Computed values

Crystal, Case, Functional, Result
transition state in the aqueous oxidation of the Si-H bond of Si(SiH3)3-H (a cluster model of silicon) by H2O2, "3 further explicit waters, etchant at 1 mol/L, one-step oxidation; at this point: Si-O forms, H-O forms, Si-H breaks and O-O breaks", B3LYP-D4/C-PCM, Si-H distance (bond to the leaving group) 1.550 Å; magnitude of the imaginary frequency 555 cm-1; Si-O distance (forming bond) 1.874 Å; angle between the forming bond and the bond to the leaving group 63 degrees
transition state of the gas-phase oxidative addition Ir(EtCp)(CO) + SiH4 → IrH(EtCp)(SiH3)(CO), along the triplet reaction coordinate, ωB97X-D3(BJ), Si-H distance (breaking bond) 1.57 Å; Si-H Mayer bond order (breaking bond) 0.73; Ir-Si distance (forming bond) 2.69 Å; Ir-Si Mayer bond order (forming bond) 0.39; Ir-H distance (forming bond) 1.87 Å; Ir-H Mayer bond order (forming bond) 0.23
gas-phase formation of SiHClI2 and AlH(CH3)2 from SiH2I2 and Al(CH3)2Cl via ligand exchange, -, ωB97X-D3(BJ), Si-H distance (reacting bond in the first reactant) 1.48 Å; Si-H Mayer bond order (reacting bond in the first reactant) 0.94; Hirshfeld charge on the Si in the first reactant 0.24 e; Al-Cl distance (reacting bond in the second reactant) 2.11 Å; Al-Cl Mayer bond order (reacting bond in the second reactant) 1.14; Hirshfeld charge on the Al in the second reactant 0.58 e
intermediate complex in the gas-phase oxidative addition reaction of RuCl2(CO)2 with SiH2Cl2 yielding RuH(SiHCl2)Cl2(CO)2, "singlet state, old and new bonds both present", ωB97X-D3(BJ), Si-H distance (bond that the reaction breaks) 1.65 Å; Si-H Mayer bond order (bond that the reaction breaks) 0.54; Ru-Si distance (bond that the reaction forms) 2.39 Å; Ru-Si Mayer bond order (bond that the reaction forms) 0.49; Ru-H distance (bond that the reaction forms) 1.70 Å; Ru-H Mayer bond order (bond that the reaction forms) 0.39
the transition state of the gas-phase insertion SiH(CH3)3 + SiCl2 → CH3Si(CH3)2SiHCl2, singlet path, ωB97X-D3(BJ), Si-H distance (breaking bond) 1.82 Å; Si-H Mayer bond order (breaking bond) 0.33; Si-Si distance (forming bond) 2.39 Å; Si-Si Mayer bond order (forming bond) 0.71; Si-H distance (forming bond) 1.63 Å; Si-H Mayer bond order (forming bond) 0.59